Simulation summary

Ba2RhPdSn4 intermetallic (space group Amm2)
functional: SCAN
remark: doubtful: it includes the strain energy of another functional's geometry
formation energy from the elements: -0.8 eV/atom

InGeP (space group R3m)
functional: hybrid DFT (HSE06)
formation energy from the elements: 0.1 eV/atom

Ba4Al6O12S (space group I-43m)
functional: MACE-MPA-0 (machine-learned potential)
formation energy from the elements: -3.1 eV/atom

Ta5Mo3 intermetallic (space group P4/mmm)
functional: BEEF-vdW
remark: doubtful: it includes the strain energy of another functional's geometry
formation energy from the elements: -0.2 eV/atom

IrCo2PdGa4 intermetallic (space group R-3m)
functional: MACE-MPA-0 (machine-learned potential)
formation energy from the elements: -0.4 eV/atom

CoNiV2As4 (cobalt nickel vanadium arsenide) (space group P-3m1)
functional: RPA@r2SCAN
formation energy from the elements: -0.4 eV/atom

LaGaSn (space group P6/mmm)
functional: DFT (r2SCAN)
remark: doubtful: it includes the strain energy of another functional's geometry
formation energy from the elements: -0.6 eV/atom

Zn7S5SeTe (space group R3m)
functional: DFT (r2SCAN)
formation energy from the elements: -0.9 eV/atom

NaScTe2 (sodium scandium telluride) (space group R-3m)
functional: MS1
formation energy from the elements: -1.3 eV/atom

UCuBi2 intermetallic (space group P4/nmm)
functional: hybrid DFT (HSE06)
remark: not the ground state; doubtful: it includes the strain energy of another functional's geometry
formation energy from the elements: -0.3 eV/atom

Ni3PO7 (space group R3m)
functional: PBE+U
formation energy from the elements: -1.4 eV/atom

Cu3TaS3Te (space group R3m)
functional: hybrid DFT (HSE06)
formation energy from the elements: -0.7 eV/atom

Au2AlAsSe4 (space group I-4)
functional: DFT (r2SCAN)
formation energy from the elements: -0.2 eV/atom

InGaPSb (space group P3m1)
functional: DFT-PBEsol
formation energy from the elements: -0.2 eV/atom

wurtzite CdSe (space group P63mc)
functional: RPA@r2SCAN
formation energy from the elements: -0.7 eV/atom
observed: formation enthalpy = -136.6 kJ/mol (α, 298.15 K, emf)

BaGa2GeO6 (space group R-3)
functional: hybrid DFT (HSE06)
formation energy from the elements: -2.2 eV/atom

Zn6TeS5 (space group P31m)
functional: PET-OMat-S+D3(BJ) (machine-learned potential)
formation energy from the elements: -0.8 eV/atom

ZrMnPd6 intermetallic (space group P4/mmm)
functional: DFT-PBEsol
formation energy from the elements: -0.5 eV/atom

Fe4IrGa5 intermetallic (space group P4/mmm)
functional: MS-PBEl
remark: doubtful: it includes the strain energy of another functional's geometry
formation energy from the elements: -0.1 eV/atom

WMo4 intermetallic (space group C2/m)
functional: RPA@r2SCAN
formation energy from the elements: 0.0 eV/atom

TiTaMo5 intermetallic (space group Fmm2)
functional: DFT (LDA)
remark: doubtful: it includes the strain energy of another functional's geometry
formation energy from the elements: -0.1 eV/atom

Zr2MoGe2 (zirconium molybdenum germanide) (space group P4/mbm)
functional: DFT (r2SCAN)
formation energy from the elements: -0.7 eV/atom

Ta2Ir3Co3 (space group Pm)
functional: PET-OMat-S (machine-learned potential)
formation energy from the elements: -0.5 eV/atom

silver tetrathioarsenate (space group I-42m)
functional: PET-OMAD-S (machine-learned potential)
formation energy from the elements: -0.1 eV/atom

Co3IrGe4 (space group C2/m)
functional: DFT (LDA)
remark: doubtful: it includes the strain energy of another functional's geometry
formation energy from the elements: -0.3 eV/atom

Y2Co2CSn2 (space group C2/m)
functional: DFT-PBEsol
formation energy from the elements: -0.5 eV/atom

Zr4MoN3 (space group P63/mmc)
functional: LAK
remark: doubtful: it includes the strain energy of another functional's geometry
formation energy from the elements: -1.3 eV/atom

bismuth nickel oxide (space group R-3c)
functional: DFT (r2SCAN)
formation energy from the elements: -1.1 eV/atom

TiPtIn intermetallic (space group P6_3/mmc)
functional: DFT-PBEsol
formation energy from the elements: -0.6 eV/atom

Ni3Se (nickel selenide) (space group Cmcm)
functional: DFT (r2SCAN)
remark: doubtful: it relaxed to a cell whose proportions differ from the given one's by over 8%
formation energy from the elements: 0.1 eV/atom

YSc3Ru6Ni2 (space group R3m)
functional: PET-OMat-S (machine-learned potential)
formation energy from the elements: -0.4 eV/atom

Rh2Ga2Sn intermetallic (space group P-3m1)
functional: PET-OMat-S (machine-learned potential)
formation energy from the elements: -0.4 eV/atom